1. monoclinic Ba-Sr compound Ba11Sr3 (C2/m), strontium-site calcium (12-fold site), 1 of 6 replaced: HSE06 hybrid DFT substitution energy 0.05 eV
2. trigonal tantalum vanadium carbide (Ta4V2C3) (P3m1), tantalum-site hafnium (site 3 of 4), 1 of 16 replaced: HSE06 hybrid DFT substitution energy 0.29 eV
3. orthorhombic Co3B2O6 (Pnnm), cobalt-site copper (site 1 of 2), 1 of 12 replaced: r²SCAN+rVV10 (remark: not the ground state) substitution energy 0.79 eV
4. Ta2NbMoSe8 (P-6m2), V substituting for Nb, 1 in 4: r²SCAN+D3(BJ) (remark: doubtful) substitution energy 0.01 eV
5. SrCu2SiS4 (I-42m), Ge substituting for Si, 1 in 4: HSE06 hybrid DFT substitution energy 1.10 eV
6. Nb2AsP (C2), Bi substituting for P (site 2 of 2), 1 in 9: SG4 (remark: doubtful: it includes the strain energy of another functional's geometry) substitution energy 3.52 eV
7. monoclinic lanthanum platinum palladium silicide (LaPt2PdSi2) (C2/m), platinum-site aluminum, 1 of 8 replaced: optB88-vdW (remark: doubtful: it includes the strain energy of another functional's geometry) substitution energy 1.33 eV
8. rhombohedral lanthanum copper sulfide (LaCu3S3) (R-3), sulfur-site nitrogen, 1 of 12 replaced: N12 (remark: doubtful: it includes the strain energy of another functional's geometry) substitution energy 3.03 eV
9. orthorhombic Nb4SiC2 (Cmcm), silicon-site antimony, 1 of 6 replaced: HSE06 hybrid DFT substitution energy 2.15 eV
10. monoclinic copper indium antimonide (Cu2In2Sb) (C2/m), copper-site lithium, 1 of 12 replaced: HSE06 hybrid DFT (remark: doubtful) substitution energy -0.79 eV
11. monoclinic TaSe3 (tantalum triselenide) (P2_1/m), tantalum-site yttrium (site 2 of 2), 1 of 8 replaced: MS1 (remark: doubtful: it includes the strain energy of another functional's geometry) substitution energy -1.28 eV
12. trigonal ordered Hf0.6Ti0.4Se2 (P-3m1), selenium-site nitrogen (site 3 of 5), 1 of 30 replaced: rVV10 substitution energy 0.34 eV
13. A15 V3Co, cobalt-site ruthenium, 1 of 8 replaced: HSE06 hybrid DFT substitution energy -1.19 eV
14. tetragonal Ca-Rh-Al compound CaRhAl5 (P4/mmm), aluminum-site cadmium (12-fold site), 1 of 20 replaced: SOGGA11 substitution energy 0.28 eV
15. monoclinic Nb-W-Mo compound Nb5W2Mo5 (C2/m), niobium-site tantalum (next to 6 Mo, 6 Nb and 2 W), 1 of 15 replaced: HSE06 hybrid DFT substitution energy -0.10 eV
16. tetragonal Ba-Ga-Al compound BaGaAl (P4/nmm), gallium-site mercury, 1 of 8 replaced: SG4 substitution energy 0.20 eV
17. monoclinic Cu2CdSnS2Se2 (C2), tin-site lead, 1 of 4 replaced: HSE06 hybrid DFT substitution energy 0.94 eV
18. cubic Pt-Zn compound PtZn7 (Fm-3m), platinum-site gallium, 1 of 4 replaced: r2SCAN meta-GGA substitution energy 2.02 eV
19. hexagonal tungsten mononitride (P-6m2), tungsten-site zinc, 1 of 18 replaced: r2SCAN meta-GGA substitution energy -1.03 eV
20. tetragonal calcium rhodium silicide (CaRhSi) (P4/nmm), silicon-site indium, 1 of 8 replaced: HSE06 hybrid DFT substitution energy 0.93 eV
21. orthorhombic Y-Ni-Zn compound YNi3Zn2 (Cmmm), yttrium-site titanium, 1 of 6 replaced: PET-OMAD-S (machine-learned potential) substitution energy 1.39 eV
22. trigonal Cd5ZnS5Te (P3m1), cadmium-site gallium (site 1 of 5), 1 of 20 replaced: r2SCAN meta-GGA substitution energy 1.09 eV
23. orthorhombic ordered PbS0.75Se0.25 (Pmmm), selenium-site tellurium, 1 of 4 replaced: r²SCAN+rVV10 (remark: doubtful: it includes the strain energy of another functional's geometry) substitution energy 0.70 eV
24. hexagonal zirconium palladium antimonide (ZrPd2Sb) (P6_3/mmc), antimony-site arsenic, 1 of 8 replaced: HSE06 hybrid DFT substitution energy 0.31 eV
25. monoclinic Ga7P2Sb5 (Cm), gallium-site tin (site 1 of 7), 1 of 21 replaced: r²SCAN+D3(BJ) substitution energy 1.26 eV
26. CrRu3 (P-6m2), W substituting for Cr, 1 in 9: MACE-MPA-0 (machine-learned potential) substitution energy -0.21 eV
27. tetragonal Zr-Nb-Rh compound Zr2NbRh (P4/mmm), rhodium-site nickel, 1 of 8 replaced: PET-OMat-S (machine-learned potential) substitution energy 0.92 eV
28. A15 Ta3Sn, tantalum-site antimony, 1 of 24 replaced: optB86b-vdW (remark: doubtful: it includes the strain energy of another functional's geometry) substitution energy 0.93 eV
29. tetragonal Au-In compound Au5In (P4/mmm), indium-site mercury, 1 of 4 replaced: DFT (PBEsol) substitution energy 0.57 eV
30. monoclinic NbTe4 (niobium tetratelluride) (C2/c), niobium-site indium, 1 of 6 replaced: DFT (PBEsol) substitution energy 2.25 eV
31. orthorhombic Mg-Y-Sn compound Mg14YSn (Amm2), magnesium-site silver (site 4 of 7), 1 of 42 replaced: r2SCAN meta-GGA substitution energy -0.31 eV
32. tetragonal scandium rhodium gallium boride (Sc2Rh5GaB2) (P4/mbm), boron-site aluminum, 1 of 8 replaced: r2SCAN meta-GGA substitution energy 0.79 eV